Calculated properties

DFT (r2SCAN) run on sodium lead neptunium sulfide (Na2PbNpS4) [P2/m, monoclinic] finished: Np spin moment magnitude (with SOC) = 2.80 μB
DFT (r2SCAN) run on ordered Hf0.5Zr2.5C2 [C2/m, monoclinic] finished: EFG tensor eigenvalue V_zz for Hf = -3.83 ×10²¹ V/m², asymmetry parameter of the electric field gradient at Hf = 0.63, Hf NQCC (absolute value) = 312 MHz, highest zero-field quadrupole resonance frequency of the Hf nuclei = 64.1 MHz
DFT (r2SCAN) run on intermetallic ScZrAuZn [Pmm2, orthorhombic] finished: formation energy from the elements = -0.5 eV/atom
DFT (r2SCAN) run on nickel zinc boride (Ni20Zn3B6) [Fm-3m, cubic] finished: EFG tensor eigenvalue V_zz for B = 0.21 ×10²¹ V/m², asymmetry parameter of the electric field gradient at B = 0.00, B NQCC (absolute value) = 0.209 MHz, highest zero-field quadrupole resonance frequency of the B nuclei = 0.105 MHz